DFT results

| formula | symmetry | functional | bulk modulus [GPa] |
|---|---|---|---|
| tetragonal Ag3SiTe4 | I-42m | MACE-MPA-0 (machine-learned potential) | 34 |
| monoclinic Sr2CdTeO6 | C2/m | PBEsol | 123 |
| RuPtNi2 | I-4m2 | PBEsol | 279 |
| orthorhombic CaVCrB6 | Imm2 | MACE-MPA-0 (machine-learned potential) | 215 |
| monoclinic Al5NAs4 | Cm | PBEsol | 83 |
| InGa7Al2As2Sb8 | Pm | PET-OMat-S+D3(BJ) (machine-learned potential) | 51 |
| wurtzite-stannite Ag2ZnGeS4 | - | PET-OMAD-S (machine-learned potential) | 66 |
| tetragonal Hf5ScRu4Ga2 | I4/mmm | r²SCAN | 164 |
| monoclinic lanthanum dititanate (La2Ti2O7) | C2/m | MACE-MPA-0 (machine-learned potential) | 96 |
| tetragonal Sc2CoAl4Ge2 | I4/mmm | PET-OMat-S (machine-learned potential) | 91 |
| MnTiF6 | Fm-3m | PBEsol | 81 |
| orthorhombic KPbF2Br | Cmcm | PET-MAD-S 1.6 (machine-learned potential) | 26 |
| monoclinic Sb2SSe2 | Cm | rVV10 | 39 |
| tetragonal Ir2InGa | P4/mmm | MACE-MPA-0 (machine-learned potential) | 209 |
| Ca4CdCu3O8 | I4/mmm | MACE-MPA-0 (machine-learned potential) | 116 |
| orthorhombic La3Ir3Ga2 | Cmcm | PET-OMat-S (machine-learned potential) | 83 |
| tetragonal Nb8Mn | I4/mmm | PBEsol | 191 |
| NaAg2Cl3 | I4/mmm | PET-OMAD-S+D3(BJ) (machine-learned potential) | 49 |
| YTaO4 | I41md | SevenNet-0 (machine-learned potential) | 171 |
| rhombohedral Ir2CoZn | R3m | MACE-MPA-0 (machine-learned potential) | 251 |
| LaRhGa4SiGe | P4mm | PBEsol | 98 |
| tetragonal MgSc2Pd3 | P4/mmm | PBEsol | 115 |
| rhombohedral Sc2IrPt3 | R-3m | PBEsol | 210 |
| RbGeF2Cl | P21/m | PBEsol | 11 |